Calculated properties

With GGA-PBE, we obtain for the (100) surface of SiO2 in P21 (4.4 Å film) a CBM depth below vacuum of 2.97 eV. Experimentally, SiO2 (amorphous) has an electron affinity of 0.9 eV (300 K, approximate).
With DFT-LDA, we obtain for a neutral aluminum vacancy (site 2 of 2) in dhcp Al (36 atoms/cell) a N(E) within ~0.4 eV of E_F of 0.405 states/eV per atom.
With PBEsol+U, we obtain for an oxygen atom occupying a nitrogen lattice site (next to 4 Ta and 2 W) in N6Ta3VW2 in Pmm2, orthorhombic (16.7% O doping) a N(E) within ~0.4 eV of E_F of 0.468 states/eV per atom.
Calculations on Mo3S8Ta in P-6m2, hexagonal with GFN1-xTB (tight binding) (remark: doubtful: it relaxed to a cell whose proportions differ from the given one's by over 8%) yield a N(E) within ~0.4 eV of E_F of 0.228 states/eV per atom, a Voigt–Reuss–Hill shear modulus of 23.73 GPa, a Young's modulus (Voigt–Reuss–Hill average) of 62.33 GPa, a c11 of 149.8 GPa, a c12 of 46.37 GPa and a c13 of 12.63 GPa.
Calculations on Al2CoRu in P4/mmm, tetragonal with RPBE yield a N(E) within ~0.2 eV of E_F of 0.553 states/eV per atom and an avg. Fermi velocity v_F of 3.924 10⁵ m/s.
Calculations on CGeSi2 in Pmn2_1, orthorhombic with MACE-MPA-0 (machine-learned potential) yield a Voigt–Reuss–Hill shear modulus of 48.34 GPa and a Young's modulus (Voigt–Reuss–Hill average) of 128.3 GPa.
Calculations on a (110)-oriented B2 RuSc surface (6.8-Å-thick slab) with GGA-PBE yield an average nearest-neighbor distance ⟨d_NN⟩ of 2.735 angstrom, a film thickness (nucleus to nucleus) of 4.496 angstrom and a shortest interatomic contact of 2.708 angstrom.
Calculations on a (010)-oriented ordered TiSi0.5Ge0.5 surface in C2/m, monoclinic (7.3-Å-thick slab) with MACE-MPA-0 (machine-learned potential) (remark: doubtful) yield a surface formation energy of 1.70 J/m2.
With SCAN, we obtain for an atomically thin sheet of Janus SSeSn in P3m1, trigonal (4 monolayers) (remark: doubtful) a CBM depth below vacuum of 6.04 eV.
With GGA-PBE, we obtain for ordered Si2.5Sn0.5C2 in P1, triclinic a cell volume per atom of 13.3 Å³ per atom.
Calculations on the (001) surface of InGaAlN3 in P21 (4.9 Å film) with r²SCAN yield an ionisation energy of 6.06 eV.
With GGA-PBE, we obtain for a (010)-oriented orthorhombic CdP2 surface (8.2-Å-thick slab) a surface formation energy of 0.66 J/m2.
Calculations on an arsenic atom occupying a carbon lattice site (next to 1 Si) in C2HfSi in P3m1, trigonal (1 out of 16) with r²SCAN yield a net μ_spin per cell of 0.998 μ_B and a maximum atom-resolved spin moment of 0.147 μ_B.
With GGA-PBE, we obtain for a (110)-oriented slab of AsIn (thickness ≈ 11 Å, N substituted for the outermost As) an electron work function of 4.52 eV.
Calculations on YAP (AlO3Y) with GGA-PBEsol yield a theoretical energy gap of 5.67 eV.
Calculations on ordered Sn0.5Si0.25Ge0.25O2 in Immm, orthorhombic with GGA-PBEsol (remark: doubtful: it includes the strain energy of another functional's geometry) yield a mixing energy relative to SnGeO4 and SnSiO4 in the Cmmm structure of 3.316 meV/atom.
With GGA-PBEsol, we obtain for neutral titanium on the tantalum site in Si4TaTi in Amm2, orthorhombic (30 atoms/cell) a N(E) within ~0.4 eV of E_F of 0.382 states/eV per atom.
With GGA-PBEsol, we obtain for BNbSi2 in R3m, rhombohedral a N(E) within ~0.2 eV of E_F of 0.409 states/eV per atom and an avg. Fermi velocity v_F of 5.334 10⁵ m/s.
Calculations on a (110)-oriented F6Rb2Si surface in Fm-3m, cubic (9.2-Å-thick slab) with r²SCAN yield an average nearest-neighbor distance ⟨d_NN⟩ of 1.968 angstrom and a shortest interatomic contact of 1.680 angstrom.
With GGA-PBEsol, we obtain for a gold atom occupying an iron lattice site (next to 4 Co, 4 Fe and 4 Ni) in Co2Fe5Ni2Pt in P4mm, tetragonal (20% Au doping) (remark: doubtful) a lattice parameter c of 16.68 angstrom.
Calculations on an indium atom occupying a tungsten lattice site in ordered W0.5Mo0.5Se1.5Te0.5 in P3m1, trigonal (1 out of 4) with r2SCAN+D3(BJ) yield a substitution energy E_sub of 3.54 eV.
Calculations on a (100)-oriented alpha-SiZr surface in Pnma, orthorhombic (3.5-Å-thick slab) with GGA-PBEsol yield an electron work function of 3.11 eV.
Calculations on Sb substituting for Ge (next to 3 Sn and 3 Zr) in Zr4Ge3Sn in P3m1 (under +2.4% of biaxial strain in the (0001) plane (on the ordered crystal's own axes), 16.7% Sb) with GGA-PBE yield a N(E) within ~0.4 eV of E_F of 0.790 states/eV per atom.
Calculations on a (001)-oriented C54 Si2Ti surface (10.6-Å-thick slab) with GGA-PBEsol yield a surface formation energy of 2.14 J/m2.